DFT results

Task: estimate the PET-OMAD-S+D3(BJ) (machine-learned potential) result for B1 Cu2 Ga1 S4 in I$\bar{4}$ (+1.5% uniaxial strain along [100]).
Answer: average volume per atom 15.5 Å³ per atom